DFT results

| Formula | Space group | Case | Theory | Remark | Result |
|---|---|---|---|---|---|
| In3PtNi | P2/m, No. 10 | - | r2SCAN | - | computed band-gap energy 0.00 eV |
| SnSi5 | R32 | - | r2SCAN | - | C13 29.30 GPa; C33 197.9 GPa; C44 45.13 GPa; Poisson's ratio (Hill) 0.219; Vickers hardness (empirical model) 8.714 GPa; isotropic aggregate V_P 7.030 km s⁻¹ |
| BiTe | Fm-3m, No. 225 | biaxially strained by -1.5% in the (001) plane | PBEsol | - | DOS within ~0.2 eV of E_F 0.735 states/eV per atom; average Fermi velocity 12.25 10⁵ m/s; ΔE vs. the undeformed cell 7.486 meV per atom; half-trace of the in-plane stress tensor (compression negative) -2.304 GPa |
| M'-TaYO4 | - | sheared by +3.6% between the [010] and [001] axes | optB88-vdW | - | CBM effective mass 1.73 m0 |
| NiN4H6O4 | C2/m | at 6 GPa | rev-vdW-DF2 | - | median photon energy of the optical transitions 4.910 eV |
| XeN2O4F2 | P-1, No. 2 | - | SCAN+rVV10 | - | volume 14.8 Å³/atom |
| ordered GaTe0.5Se0.5 | P-3m1, No. 164 | - | HSE06+D3(BJ) | doubtful: it includes the strain energy of another functional's geometry | formation energy per atom -0.50 eV/atom |
| ordered Ga0.5Al0.5As0.25Sb0.75 | Pmm2, No. 25 | Pm ordered phase | PET-OMAD-S (machine-learned potential) | - | volume 27.2 Å³/atom |